Calculated properties

Crystal  Symmetry  Functional  Remark  Result
MgMn2Te3  Cmc21  r2SCAN+rVV10  -  maximum magnetic moment on an individual atom 4.36 μ_B; saturation magnetisation μ_0M_s 0.00 T; energy of the lowest non-ferromagnetic order relative to the ferromagnetic state -68 meV per magnetic atom
Ti3Mn4Al  Im-3m  r2SCAN  -  maximum magnetic moment on an individual atom 2.22 μ_B; saturation magnetisation μ_0M_s 0.53 T; absolute spin polarisation at the Fermi level 71 %
Ca6Pd5RhF24  Fmmm  HSE06  the magnetic order is undecided  maximum magnetic moment on an individual atom 0.66 μ_B; saturation magnetisation μ_0M_s 0.02 T; energy of the lowest non-ferromagnetic order relative to the ferromagnetic state 0.0 meV per magnetic atom
Mn4Co  R-3m  r2SCAN  -  maximum magnetic moment on an individual atom 3.56 μ_B; saturation magnetisation μ_0M_s 0.00 T; absolute spin polarisation at the Fermi level 0.00 %; energy of the lowest non-ferromagnetic order relative to the ferromagnetic state -187 meV per magnetic atom
CaFeSi  P-6m2  r2SCAN  -  maximum magnetic moment on an individual atom 2.71 μ_B; saturation magnetisation μ_0M_s 0.00 T; energy of the lowest non-ferromagnetic order relative to the ferromagnetic state -104 meV per magnetic atom
KSrLaTi2ReO9  P3c1  r2SCAN+U  -  maximum magnetic moment on an individual atom 1.20 μ_B; saturation magnetisation μ_0M_s 0.00 T; energy of the lowest non-ferromagnetic order relative to the ferromagnetic state -102 meV per magnetic atom
MnCoAsF  Pmm2  r2SCAN+rVV10  the magnetic order is undecided  maximum magnetic moment on an individual atom 4.35 μ_B; saturation magnetisation μ_0M_s 0.09 T; absolute spin polarisation at the Fermi level 9 %; energy of the lowest non-ferromagnetic order relative to the ferromagnetic state -37 meV per magnetic atom
MnZrSe3  P21/m  r2SCAN+rVV10  -  maximum magnetic moment on an individual atom 4.14 μ_B; saturation magnetisation μ_0M_s 0.01 T; absolute spin polarisation at the Fermi level 36 %; energy of the lowest non-ferromagnetic order relative to the ferromagnetic state -75 meV per magnetic atom
YFeInGaN4  Pmn21  r2SCAN  -  maximum magnetic moment on an individual atom 3.39 μ_B; saturation magnetisation μ_0M_s 0.00 T
CuSnO3  Ibca  r2SCAN+rVV10  -  maximum magnetic moment on an individual atom 0.68 μ_B; saturation magnetisation μ_0M_s 0.00 T; energy of the lowest non-ferromagnetic order relative to the ferromagnetic state -9 meV per magnetic atom
TiHg2  P6/mmm  r2SCAN+D4  -  maximum magnetic moment on an individual atom 1.37 μ_B; saturation magnetisation μ_0M_s 0.00 T; absolute spin polarisation at the Fermi level 0.00 %; energy of the lowest non-ferromagnetic order relative to the ferromagnetic state -15 meV per magnetic atom
Ti2Nb7MoTe16  P-6m2  r2SCAN  the magnetic order is undecided  maximum magnetic moment on an individual atom 0.92 μ_B; saturation magnetisation μ_0M_s 0.04 T; absolute spin polarisation at the Fermi level 6 %; energy of the lowest non-ferromagnetic order relative to the ferromagnetic state 0.0 meV per magnetic atom
Mg2FePdGe2  P4/nmm  r2SCAN  the magnetic order is undecided  maximum magnetic moment on an individual atom 2.85 μ_B; absolute spin polarisation at the Fermi level 16 %
BaLa5Ga3  Amm2  r2SCAN  -  maximum magnetic moment on an individual atom 0.22 μ_B; saturation magnetisation μ_0M_s 0.08 T; absolute spin polarisation at the Fermi level 75 %; energy of the lowest non-ferromagnetic order relative to the ferromagnetic state 8 meV per magnetic atom
IrO(NO3)2  P1  r2SCAN+rVV10  -  maximum magnetic moment on an individual atom 0.41 μ_B; saturation magnetisation μ_0M_s 0.04 T
K2CoO3  Cmme  r2SCAN  -  maximum magnetic moment on an individual atom 2.75 μ_B; saturation magnetisation μ_0M_s 0.00 T; energy of the lowest non-ferromagnetic order relative to the ferromagnetic state -390 meV per magnetic atom